Q: What does r²SCAN+rVV10 give for an unsupported 4-cation-layer ZrO2 (010) slab cleaved from the monoclinic P21/c phase (clean surface) (remark: not checked against measurements; the film left that phase as it relaxed, and what it became depends on the search)?
A: The excess stress per surface in the direction of the 5.13 Å cell edge (positive values tensile) is 2.03 N/m, the excess in-plane normal force per unit width per face perpendicular to the 5.13 Å cell edge (positive in tension) is 5.69 N/m and the absolute excess shear stress per surface along the 5.13 Å lattice vector is 0.69 N/m.